Computed values

According to r²SCAN+rVV10, ZnSnSbAs (Cc) has a modulus of rigidity of 31 GPa and a Young's modulus of 78 GPa. At the r²SCAN+rVV10 level, Cs2Gd2Sb2Se9 (C2/m) shows an E_f of -1.20 eV atom⁻¹. At the DFT (r2SCAN) level, Na3VO3S (R3c) shows a net magnetic moment μ of 0.00 μB per atom. According to DFT (r2SCAN), bismuth magnesium titanate (Bi2MgTiO6) (R3) has an E_f of -2.25 eV atom⁻¹. According to DFT (r2SCAN), CeCu4Ga (Cmmm) has a volume per atom of 15.7 Å3/atom. According to hybrid DFT (HSE06), AgCuZnGeTe4 (I-4) has a volume per atom of 29.1 Å3/atom. At the DFT (r2SCAN) level, BaPtSn3 (I4mm) shows an E_f of -0.73 eV atom⁻¹. At the QSGW with the vertex level, Be2PbSiP4 (I-4) shows a bandgap Eg (QSGW + vertex) of 0.98 eV and a lowest direct QP bandgap (QSGW incl. vertex correction) of 1.66 eV. According to RPBE, the (110) face of Fe2TiAl (Fm-3m) has a ΔE_ads(CH3) at the RPBE level of 0.27 eV. At the DFT (r2SCAN) level, Li2ZnF4 (C2/m) shows a net magnetic moment μ of 0.00 μB per atom. At the DFT (r2SCAN) level, the (20-21) face of Ru3Rh (P63/mmc) shows a work function φ of 4.96 eV. In experiments on Mg3As2 (phase not stated), the formation enthalpy is -371.5 kJ/mol (298 K). At the DFT (r2SCAN) level, β-magnesium arsenide shows an E_f of -0.76 eV atom⁻¹. According to hybrid DFT (HSE06), Bi24RuSb7S48 (P1) has a theoretical energy band gap of 1.47 eV. At the DFT (r2SCAN) level, Nb4ON3 (I4/mmm) shows a net magnetic moment μ of 0.00 μB per atom. According to DFT (r2SCAN), the (001) surface of Cs2UO4 (I4/mmm) has a surface energy γ of 0.10 J/m2. According to RPBE, SrPd5 (P6/mmm) has a ΔE_C (RPBE) of 2.00 eV. At the hybrid DFT (HSE06) level, Cu2TcI6 (R-3) shows a theoretical energy band gap of 1.15 eV. According to DFT (r2SCAN), mercury(II) molybdate (HgMoO4) (C2/c) (remark: no self-trapped carrier was found) has a stabilization energy due to electron self-trapping of 0.00 eV. According to DFT (r2SCAN), the (131) surface of Mg2NbN3 (P21/c) has a surface energy γ of 1.23 J/m2. According to DFT (r2SCAN), Sc2Ti2N3 (C2/m) has a net magnetic moment μ of 0.16 μB per atom. At the DFT (r2SCAN) level, Ba24Sr7MnO32 (R3m) shows an E_f of -2.74 eV atom⁻¹. At the a search for surface states (r²SCAN+rVV10, from the crystal's gap and with no slab) level, Ag4Hg3Sn2Se9 (Cm) (remark: with no slab calculated) shows a theoretical Eg(surface, semilocal) of 0.00 eV. At the r²SCAN+U+rVV10 level, népouite (nickel silicate hydroxide) (P31m) shows a B0 of 83 GPa. According to hybrid DFT (HSE06), LiVMoO6 (P21/m) has a theoretical minimum direct band gap of 4.27 eV, a crystallographic density Dx of 3.91 g/cm3 and an energy relative to the most stable decomposition products of 30 meV/atom.